Q: What does WC give for rhombohedral Al2GaB6 in #166 (remark: doubtful: it includes the strain energy of another functional's geometry)?
A: The energy of mixing ΔE_mix (reference states: AlB2 and GaB2, both in space group P6/mmm) is 13.05 meV/atom.